CoCu (space group P-3m1) | DFT-PBE | net magnetic moment: 0.8 μB/atom